Calculated properties

1. InMgTiCl6 (P312): HSE06 hybrid DFT magnetic moment per atom 0.11 Bohr magnetons per atom